compound	space group	case	functional	remark	result
HfO2	Pca21	C on O's site next to Mg on Hf's site, in its lowest form at each charge	HSE06	not checked against measurements	relaxation volume (charge state +2, electron reservoir at the VBM) 4.4 Å3; relaxation volume for q = +2, EF at the CBM 7.2 Å3; change in formation energy per unit tensile biaxial strain in the (001) plane for charge state +2 with the Fermi level at the valence band maximum -73 meV/%; strain derivative of the defect formation energy under uniaxial tension along [100], charge state +2, Fermi level at the VBM -30 meV/%
GaClBr⁺ + Cl + 2e⁻ channel in electron ionization of gaseous GaCl₂Br	-	-	CCSD(T)//ωB97X-D3(BJ)	not checked against measurements	thermochemical threshold at 0 K 12.07 eV
gas-phase DEA reaction ZnHCl + e⁻ → ZnH + Cl⁻	-	-	PBE0-D3(BJ)//ωB97X-D3(BJ)	not checked against measurements	thermochemical threshold at 0 K 1.03 eV
bond-breaking step that turns adsorbed Al(CH₃)₂Br into adsorbed Al(CH₃)₂ plus bromine adatom on Al/Sc-terminated Al₃Sc(111)	-	-	rev-vdW-DF2	the saddle is mainly another motion than the bond's breaking	TS Al···Br distance (bond cleavage) 2.61 Å; magnitude of the TS imaginary frequency with the slab atoms held fixed 29 cm-1; net Bader charge of the adsorbate at the transition state -0.31 e; change in forward activation energy on including zero-point energy -0.02 eV
amorphous SiO₂ bearing 4.1 OH groups per square nanometer	-	Si atom (in Cl5Si2; bonded to 3 Cl and Si) of the adsorbed product of the step O-H* + Si2Cl6 → O-Si(SiCl3)Cl2* + HCl (SiCl3 = trichlorosilyl), coverage 0.69 per nm²	r2SCAN+rVV10	one small patch, and a learned potential made the glass; the surface is metastable, as it has a lower form; the product may have lower forms	minimum bond distance r_min(Si–Cl) 2.03 Å; largest bonded Si–Cl distance 2.07 Å; Si–Si bond length 2.33 Å; height h above the top non-H atom of the adsorbate-free slab 1.0 Å
Ca/Hf co-substituted wurtzite GaN with cation-site fractions of 16.7% Ca and 16.7% Hf	-	(0001) film at 0% biaxial strain, one quasi-random Ga32Ca8Hf8N48 cell	r2SCAN+rVV10	not checked against measurements	c-axis longitudinal speed of sound under open-circuit conditions 6.17 km/s
gas-phase DEA reaction NbF₂ + e⁻ → NbF + F⁻	-	-	r2SCAN-D4//ωB97X-D3(BJ)	not checked against measurements	thermochemical threshold at 0 K 3.29 eV
glassy AlF₃	-	top Al atom (originally bonded to 5 F) carrying 2 NMe2 (the surface has 2 F fewer), 1.39 nm² cell	r2SCAN+rVV10	one site of one small amorphous model	Al Bader charge 2.57 e; summed ligand Bader charge -1.50 e; Al atom outward displacement -0.62 Å; shortest bond length between the Al atom and the surface 1.83 Å; remaining back-bond count of the Al atom to the surface 4
TiCl on Si-terminated C54-TiSi₂(111)	-	-	rev-vdW-DF2	-	shortest interfacial Ti–Si bond, adsorbate Ti to surface Si 2.57 Å; shortest Ti(adsorbate)–Ti(surface) bond length 2.71 Å; Ti-Cl bond length of the adsorbed species 2.22 Å
the transition state of the gas-phase oxidative addition RhCp + HI → RhHCpI	-	triplet path	ωB97X-D3(BJ)	-	r(I–H) for the bond being broken 1.63 Å; Mayer bond order of the breaking I–H bond 0.90; r_Rh–I (forming bond) 2.66 Å; MBO of the forming Rh–I bond 0.51; r_Rh–H (forming bond) 2.57 Å; MBO of the forming Rh–H bond 0.06
bare molybdenum(110)	-	reaction MoCl5 → MoCl4* + Cl* at a full inhibitor layer of benzaldehyde (bound by benzaldehyde → C7H5O* + ½ H2; 2.0 per nm²), less one molecule per cell,, 1.54 nm² cell, gas at 10 Pa	transition-state theory on r2SCAN+rVV10	not checked against measurements; an upper limit; with estimated vibrations	log10 of the reactive sticking probability at 400 °C 0.0
the reaction Ni(tmeda)(CH3)Cl* + H* → Ni(tmeda)Cl* + CH4* on Al/Ni-terminated NiAl(110)	-	tmeda: tetramethylethylenediamine	harmonic transition-state theory on rev-vdW-DF2	this method missed its lab check on barriers	common logarithm of the rate constant of the back reaction in s⁻¹ per site, at 300 °C and unit coverages 0.7
bare ruthenium(0001)	-	reaction [C5H7O2]* + HfCp2Cl2 → Cl* + [C5H7O2]Hf(C5H5)2Cl* (HfCp2Cl2 = dichlorobis(cyclopentadienyl)hafnium) at a full inhibitor layer of acetylacetone (enol) (bound by Hacac → C5H7O2* + ½ H2; 2.5 per nm²), less one molecule per cell,, 1.57 nm² cell	r2SCAN+rVV10	-	atoms-in-molecules (AIM) charge of the reacting Ru atom at the transition state 0.07 e; atoms-in-molecules (AIM) charge of the reacting O atom at the transition state -1.22 e; atoms-in-molecules (AIM) charge of the reacting Hf atom at the transition state 2.25 e; atoms-in-molecules (AIM) charge of the reacting Cl atom at the transition state -0.66 e
anatase TiO2 with 1 Y for Ti and 1 interstitial Li in 8 formula units	-	lowest arrangement found, stress-free, space group P1, the ideal anatase cell's axes a ≤ b	r2SCAN+rVV10	not checked against measurements; functionals give different space groups; includes local shifts around the defects	mean polar off-centring of titanium along the a axis 0.028 Å; b component of the average Ti polar displacement 0.012 Å; average polar displacement of Ti along c 0.067 Å
2H-MoS2	P63/mmc	interstitial K	DD-RSH-CAM	a lower state may be missing; this method missed its lab check	upper limit of the stable charge-state range 1 e; lowest stable charge state 0.00 e
hexagonal InN	No. 186	substitutional Ge solute on the N site at the (0001) deformation fault (I2), charge -1	HSE06 on r2SCAN geometries	not checked against measurements	dopant segregation energy at the site closest to the fault plane, taken from the side of the polar fault with the lower dopant energy, negative values meaning segregation is favored -0.105 eV
CH₃CH(CH₃)NC(CH₃)NC(CH₃)CH₃ on the mixed cobalt/silicon-terminated CoSi (100) surface	-	-	detailed balance with unit sticking on rev-vdW-DF2	this method missed its lab check on binding energies	desorption rate constant at 200 °C, log10(k/s⁻¹) -7.2; desorption rate constant at 300 °C, log10(k/s⁻¹) -2.3; desorption rate constant at 400 °C, log10(k/s⁻¹) 1.2
exchange equilibrium [GeF(OH)₅]^2- + HF <=> [GeF₂(OH)₄]^2- + H₂O in aqueous medium	-	-	ωB97M-V/C-PCM//B3LYP-D4 with no outer waters	not checked against measurements, and ωB97M-V/SMD's mean absolute error on binding constants is 8.1 log units	decimal logarithm of the equilibrium constant K at 25 °C 12.0
gaseous TaCl2(NMe2)⁺	-	doublet, cation of: dichloro(dimethylamido)tantalum	ωB97X-D3(BJ)	-	ZPVE 2.326 eV
the gas-phase dissociative electron attachment e⁻ + SiH2MeCl → SiHMeCl⁻ + H	-	-	ωB97M-V//ωB97X-D3(BJ)	not checked against measurements	thermochemical threshold at 0 K 2.25 eV
bare cobalt(0001)	-	bis(ethylcyclopentadienyl)ruthenium adsorbed on a full inhibitor layer of ethanol (bound by EtOH → C2H5O* + ½ H2; 5.4 per nm²), 1.47 nm² cell	r2SCAN+rVV10	-	shortest H···H distance between the molecule and an inhibitor 2.14 Å; elevation of the precursor's Ru above the highest non-hydrogen atom of the undisturbed layer 4.2 Å; total Bader charge of the adsorbed molecule 0.00 e
4H-SiC	-	Rh interstitial (Rhᵢ), net spin 2 μB at charge +1 and 1 μB at charge 0, in a metastable form at charge +1	HSE06	the carrier changes its orbital on the way; from an extrapolated curve; such barriers missed their lab check, and real ones can be far lower	classical thermal barrier for hole capture from the 1D configuration-coordinate model, starting charge state 0 0.13 eV
gaseous SiMe2(NCO)	-	name: (isocyanato)dimethylsilicon	ωB97M-V//ωB97X-D3(BJ)	not checked against measurements	IP_vert 7.54 eV; adiabatic ionisation potential (AIP) 6.37 eV; VEA 0.84 eV; AEA 1.59 eV; VDE (anion) 2.23 eV
gaseous Zr(SMe)4⁻	-	doublet, anion of: tetrakis(methanethiolato)zirconium	ωB97X-D3(BJ)	-	net atomic charge of zirconium in the Hirshfeld scheme 0.29 e; least positive Hirshfeld charge on one methanethiolato ligand -0.36 e; most positive Hirshfeld charge on one methanethiolato ligand -0.28 e; unpaired spin population on zirconium from Hirshfeld analysis 0.72; lowest Hirshfeld spin population on one methanethiolato ligand 0.04; highest Hirshfeld spin population on one methanethiolato ligand 0.10
reaction Ni(cyclo[CCHCHCHCH])(NO)* → Ni(NO)* + cyclo[CCHCHCHCH]* on Ni-terminated δ-Ni2Si(100) (axes b < a < c)	-	-	RPBE//rev-vdW-DF2	-	forward activation barrier from the adsorbed reactant 0.57 eV
In-Ga-Zn oxide (amorphous, 1:3:2 metal atomic ratio)	-	O atom (bonded to 2 In and 1 Ga; 2.96 Å from the defect) at interstitial H (charge -1; as a hydroxyl; nearest metals Ga at 2.4 Å, Ga at 2.5 Å, Ga at 2.5 Å, Ga at 2.7 Å and In at 3.3 Å)	HSE06 on r2SCAN geometries	such values missed their lab check; a learned potential made the glass; it may ionize in a larger cell; metals trap two of the electrons, and in HSE06 such forms are almost never as stable as charge +1	¹⁷O quadrupolar coupling constant C_Q 5.20 MHz
bare amorphous InGaZnO4	-	Cl atom (bonded to B) of intact adsorbed BCl3, coverage 0.86 per nm²	r2SCAN on r2SCAN+rVV10 geometries	one small patch, and a learned potential made the glass; partly dissociated, with a bond stretched by over 18%; at best metastable, as a reacted form is lower	Cl Bader charge (ground state) -0.71 e; Bader charge on Cl in the core-hole state, including the charge of the hole 0.06 e; adsorbate Bader electron gain in the core-hole state (overstates charge transfer) 0.16
shorted MIM structure with TaN(001) plates and a (001)-oriented Pca2_1 Hf₀.₅Zr₀.₅O₂ insulator	-	8 cation planes thick, ordered alloy, rock-salt TaN strained to fit the film, abrupt single-domain model, polarization counted from cubic fluorite, at the interface that the polarization points toward	r2SCAN+rVV10	not checked against measurements; the electrode is strained by up to 6.9%	O(film)–Ta(electrode) contacts per unit interface area 7.6 per nm²; shortest O(film)–Ta(electrode) distance 2.03 Å; average O(film)–Ta(electrode) bond length 2.06 Å; Zr(film)–N(electrode) contacts per unit interface area 3.8 per nm²; shortest Zr(film)–N(electrode) distance 2.27 Å; average Zr(film)–N(electrode) bond length 2.37 Å
wurtzite GaN	P63mc	vacancy of Ga next to interstitial H, charge 0, spin 1, about Cs symmetry, nucleus: Ga with 4 N at 1.93 to 1.95 Å, 1.93 Å from the atom with the most spin, mean of 2 alike, the lower in isotropic coupling's size of 2 such	HSE06	the isotropic part lacks core polarization	gallium-69 hyperfine parameter along the principal axis of weakest coupling -49.6 MHz; gallium-69 hyperfine parameter along the principal axis of second-strongest coupling -50.6 MHz; gallium-69 hyperfine parameter along the principal axis of strongest coupling -51.1 MHz
2×2 adatom structure of clean Si(111)	-	reaction Si2H6(g) → Si2H5* + H* (dissociative adsorption; Si2H5 goes to the Si rest atom and H to the Si adatom) at an adatom and the nearest rest atom (bare Si and bare Si), 1.54 nm² cell	transition-state theory on r2SCAN+rVV10	this method missed its lab check on barriers; a lower path may exist	log10 of the reaction rate per free site in s⁻¹ from the gas at 1 Torr and 400 °C -0.2; log10 of the reaction rate per free site in s⁻¹ from the gas at 1 Torr and 600 °C 0.4; log10 of the reaction rate per free site in s⁻¹ from the gas at 1 Torr and 800 °C 0.8; log10 of the reaction rate per free site in s⁻¹ from the gas at 1 Torr and 1000 °C 1.1; log10 k (s⁻¹) for barrier crossing from the adsorbed state, 400 °C 7.7; log10 k (s⁻¹) for barrier crossing from the adsorbed state, 600 °C 8.7
In-Ga-Zn oxide (amorphous, 1:1:4 metal atomic ratio)	-	Zn atom (bonded to 5 O; 2.42 Å from the defect) at interstitial H (charge -1; as a hydroxyl; nearest metals Zn at 2.2 Å, Zn at 2.4 Å, Zn at 2.4 Å, Ga at 2.6 Å and In at 2.9 Å)	LAK on r2SCAN geometries	such values missed their lab check; a learned potential made the glass; it may ionize in a larger cell; metals trap two of the electrons, and in HSE06 such forms are almost never as stable as charge +1; the sign means little, as η is near 1	QCC C_Q for Zn-67 15.2 MHz
bare (001)-oriented monoclinic WO₃ surface	-	ordered monolayer of the thiol C12H23F3S (R-SH → RS* + H*, R = 12,12,12-trifluorododecyl, H* on a surface anion), 1.84 molecules per nm², 1 per cell	optB88-vdW on rev-vdW-DF2 geometries	not checked against measurements; protons moved, so the layer isn't quite the equation's product	grafting energy per molecule from the vapour onto the ungrafted surface (favourable when negative) -2.33 eV